crystal  space group  case  functional  remark  result
GdSnC  P4/nmm  on the lattice of GdSnO  DFT (PBEsol)  -  average distance from each atom to its closest neighbor 2.573 Å; average C-site bond length (4 nearest neighbors) 2.299 Å
alpha-MgCl2  R-3m  -  PBEsol+D3(BJ)  without LO-TO splitting  ω_max(Γ) 356 cm⁻¹